First-principles data

InTi₂RuO₅ in P2₁/c, #14
functional: r²SCAN+U
volume: 11.9 Å³/atom

NiBe3P2 in Pn-3m
functional: r2SCAN
volume: 11.4 Å³/atom

SrY2BiSe6 in P1
functional: r2SCAN
net magnetic moment: 0.00 μB/atom

Ti₂SiN₄ in P2₁/c, #14
functional: r²SCAN+rVV10
density: 3.91 g/cm³
energy above competing phases: 70 meV/atom
cohesive energy: 6.40 eV/atom
states at Fermi level: 0.22 per eV per atom